GLLB-SC gives a sheet of ordered W$_{0.5}$Mo$_{0.5}$Te$_{2}$ a reciprocal of the direction-averaged inverse hole effective mass of 0.536 m_0.

PBEsol predicts that Pt$_{3}$Cd (Pm-3m) has a N(E) within ~0.2 eV of E$_{F}$ of 0.969 states/eV per atom and a Fermi velocity averaged over the Fermi surface of 4.009 10⁵ m/s.

PBEsol predicts that Cs$_{2}$PbCdCl$_{6}$ (P4/mmm) (biaxial ε$_{∥}$ = -0.5%, (001) plane) has an average volume per atom of 31.8 A^3/atom.

PBE predicts that RbAlF4 (P4/mbm) has a formation enthalpy of -3.33 eV per atom.

PBEsol gives ZrTa$_{3}$Si$_{4}$ (Pmmm) a N(E) within ~0.2 eV of E$_{F}$ of 0.389 states/eV per atom.

rVV10 predicts that BN (P6$_{3}$/mmc) (biaxial ε$_{∥}$ = +3.6%, (0001) plane) (remark: doubtful) has a reciprocal of the direction-averaged inverse hole effective mass of 1.227 m_0.

r2SCAN predicts that MoCo (P4/mmm) (remark: without LO-TO splitting) has a maximum zone-center phonon frequency (no LO-TO splitting) of 240 1/cm.

r2SCAN predicts that In$_{2}$O$_{3}$ (R-3) (under +5.4% shear between [0001] and [11-20]) has an average nearest-neighbor distance of 2.114 Å, a minimum first-shell distance around O of 2.102 Å and a longest O–X distance (X = first-shell neighbor) of 2.377 Å.